Calculated properties

formula; space group; method; lowest optical-branch frequency at the BZ center (negative for an imaginary mode) [cm^-1]
PbSn4Se5; I4/mmm; DFT-PBE; -41.07